Computed values

compound, case, method, remark, entropy of reaction at 298 K and 1 bar [J/(mol K)], reaction zero-point energy change ΔE_ZPE [kJ mol⁻¹]
the gas-phase protolysis SnH(CH3)3 + H2 → SnH2(CH3)2 + CH4, -, ωB97X-D3(BJ), -, 16.3, 14.4
the gas-phase ligand exchange RhF6 + In(CH3)3 → Rh(CH3)F5 + In(CH3)2F, -, ωB97X-D3(BJ), "a species has a lower, rearranged form; a species is a high-lying quartet, not what would really form", 28.6, 1.2
the gas-phase protolysis Rh(MeCp)(chd) + HCOOH → Rh(HCOO)(chd) + MeCpH, "MeCpH: 1-methylcyclopentadiene, chd: 1,3-cyclohexadiene", ωB97X-D3(BJ), -, 18.8, -3.1
the gas-phase protolysis BBr2OH + H2O → BBr(OH)2 + HBr, -, ωB97X-D3(BJ), -, -15.2, -2.2
the gas-phase abstraction MoH2(EtCp)2 + CH3 → MoH(EtCp)2 + CH4, -, ωB97X-D3(BJ), -, -6.6, 14.5
the gas-phase abstraction Ir(MeCp)(chd) + F → Ir(cyclo[CH2CHCHCHCHCH])(MeCp) + HF, "chd: 1,3-cyclohexadiene", ωB97X-D3(BJ), -, 24.5, -13.7
gas-phase abstraction reaction of Ti(CH3)Cl3 with NH2 to give Ti(CH2)Cl3 and NH3, -, ωB97X-D3(BJ), -, 24.5, 5.7
the gas-phase ligand exchange Ni(acac)2 + SiCl4 → Ni(acac)Cl + SiCl3OC(CH3)(CHC(CH3)(O)), acac: acetylacetonate, ωB97X-D3(BJ), a ground state's spin is unsure, 20.5, 1.5
reaction of SiH(CH3)3 with CH3CH2OH to form SiH(CH3)2(OCH2CH3) and CH4 in the gas phase, -, ωB97X-D3(BJ), -, -14.2, -2.6
the gas-phase protolysis SiHClI2 + HI → SiHI3 + HCl, -, ωB97X-D3(BJ), -, -12.3, 1.5
gas-phase oxidative addition WCp2 + PH3 → WH(PH2)Cp2, -, ωB97X-D3(BJ), -, -164.7, 17.3
the gas-phase protolysis RhF6 + HCOOH → Rh(HCOO)F5 + HF, -, ωB97X-D3(BJ), "a species has a lower, rearranged form", -3.4, -10.7
gas-phase protolysis Cu(P(CH3)3)(acac) + HI → Cu(P(CH3)3)I + Hacac, "Hacac: acetylacetone (enol), acac: acetylacetonate", ωB97X-D3(BJ), -, 15.2, 16.4
vapor-phase conversion of NiCl2 and AlI3 into NiClI and AlClI2 by exchange of ligands, -, ωB97X-D3(BJ), -, 16.3, 0.4
vapor-phase conversion of HfH2(CH3O)2 and BH3 into HfH3(CH3O) and BH2OCH3 by exchange of ligands, -, ωB97X-D3(BJ), -, -7.3, 4.5
gas-phase oxidative addition Rh(EtCp) + HF → RhH(EtCp)F, -, ωB97X-D3(BJ), -, -157.3, 6.2
vapor-phase conversion of SnH3Cl and SiH4 into SnH4 and SiH3Cl by exchange of ligands, -, ωB97X-D3(BJ), -, -1.3, -0.8
reaction of MoO2Cl2 with CH3CH2OH to form MoO2(CH3CH2O)Cl and HCl in the gas phase, -, ωB97X-D3(BJ), -, -16.2, -10.4
gas-phase ligand exchange AlH(CH3)2 + Si(CH3)3(N(CH3)2) → Al(N(CH3)2)(CH3)2 + SiH(CH3)3, -, ωB97X-D3(BJ), -, -17.3, 5.7
the gas-phase oxidative addition Pt(CH3)2(cod) + HF → PtH(CH3)2(cod)F, "cod: 1,5-cyclooctadiene", ωB97X-D3(BJ), the path may end in a higher isomer of the product, -138.4, 10.6
insertion reaction WF6 + SiHCl → W(SiHClF)F5 in the gas phase, -, ωB97X-D3(BJ), -, -142.0, 11.2
reaction of InCl3 with HBr to form InBrCl2 and HCl in the gas phase, -, ωB97X-D3(BJ), -, 6.9, 0.9
the gas-phase protolysis Pt(CH3)2(CO)2 + CH3CH2OH → Pt(CH3CH2O)(CH3)(CO)2 + CH4, -, ωB97X-D3(BJ), -, -43.6, -2.5
gas-phase reaction Mo(CO)5 + Si(OH)3(Si(OH)3) → Mo(Si(OH)3)2(CO)5, "second reactant: a molecular model of an oxygen vacancy, which is an Si-Si bond; surface modeled: silica", ωB97X-D3(BJ), -, -218.0, 10.7